compound & space group & functional & result \\
\hline
L12 Pt$_{3}$In & - & CHGNet 0.3.0 (machine-learned potential) & bulk modulus B$_{0}$ 184 GPa \\
GeSSe & #156 & PET-MAD-S 1.6+D3(BJ) (machine-learned potential) & mean atomic volume 21.2 Å^3/atom \\